1. W2MoS5Se, two-dimensional crystal, uniaxially strained by -1% along a shortest lattice vector: GLLB-SC calculated Eg 2.43 eV